GaKO₂ in P4₁2₁2 | HSE06 hybrid DFT | calculated direct gap Eg^dir 4.84 eV
Cl₃KV in P-1 | r²SCAN+U | calculated direct gap Eg^dir 3.38 eV
Cd₃MgNaP₃ in R-3m | HSE06 hybrid DFT | calculated direct gap Eg^dir 0.91 eV
C₂FeKN₂ in C2/m | r2SCAN meta-GGA | calculated direct gap Eg^dir 1.37 eV
LaLiO₂ in I4₁/amd | r²SCAN+rVV10 | calculated direct gap Eg^dir 3.37 eV
AgCl₅Cs₄ in Amm2 | HSE06 hybrid DFT | calculated direct gap Eg^dir 4.58 eV
Ag₂AuS₂Tl in C2/m | HSE06 hybrid DFT | calculated direct gap Eg^dir 1.58 eV
Na₅PSiZn in P-6m2 | LAK | calculated direct gap Eg^dir 0.73 eV
CuAlS2 in P-4m2 | HSE06 hybrid DFT | calculated direct gap Eg^dir 2.80 eV [experimental value: CuAlS2 (chalcopyrite, I-42d): band gap 3.5 eV (298 K)]
rock-salt FK | r2SCAN meta-GGA | calculated direct gap Eg^dir 6.91 eV [experimental value: band gap 11.0 eV]
Rb2BaCaBr6 in Fm-3m | HSE06 hybrid DFT | calculated direct gap Eg^dir 5.05 eV
Bi₂Br₇Cs in P4₂/m | HSEsol | calculated direct gap Eg^dir 3.89 eV | bandgap calculated with spin–orbit coupling (SOC) 3.23 eV | density 4.20 g/cm^3 | energy relative to competing phases 108 meV per atom
Ba2PdO2Cl2 in I4/mmm | HSEsol | calculated direct gap Eg^dir 1.53 eV | density 5.79 g/cm^3
BrH₆ISi₂ in P2₁ | r²SCAN+D4 | calculated direct gap Eg^dir 4.80 eV
CeI₂SSe in C2/m | HSE06 hybrid DFT | calculated direct gap Eg^dir 1.62 eV
ZrV2O7 in R-3m | r²SCAN+U | calculated direct gap Eg^dir 2.90 eV [experimental value: ZrV2O7 (Pa-3): optical gap 2.05 eV (ceramic, 298 K, UV-vis absorption)]